compound, system, theory, remark, electric quadrupole interaction constant C_Q(⁶⁷Zn) [MHz]
low-density non-crystalline InGaZnO4 (mass density 4.75 g/cm³), "Zn atom (bonded to 4 O; 3.41 Å from the defect) at an O vacancy holding one H (charge -1; as H on metal; the missing O was bonded to 2 In, 1 Ga and 1 Zn; nearest metals Ga at 1.7 Å, Zn at 2.6 Å, In at 2.6 Å, In at 3.0 Å and Zn at 3.4 Å)", LAK on r2SCAN geometries, "such values missed their lab check; a learned potential made the glass; it may ionize in a larger cell; metals trap two of the electrons, and in HSE06 such forms are almost never as stable as charge +1; includes a lasting rearrangement of the glass", 19.7